DFT results

formula & system & method & remark & nearest surface Mo distance from adsorbate O [Å] & longest oxygen-hydrogen bond length in the adsorbate [Å] \\
\hline
H2O on CH2CHCH2-precovered Mo(321) (2.7 CH2CHCH2/nm²) & simulation cell of 1.11 nm² in the surface plane & rev-vdW-DF2 & the layer rearranges into a higher form than its reference, and a lower one may exist & 2.31 & 1.00 \\